First-principles data

With r²SCAN, we obtain for the (0 0 1) face of SrThNi₄Ge₂As₂ (space group P4/mmm, #123) (slab: large) a ΔE_H* (r2SCAN) of 0.22 eV, a r²SCAN adsorption energy of CO of -0.74 eV and a ΔE(H*) − ΔE(CO*) computed with r2SCAN of 0.96 eV.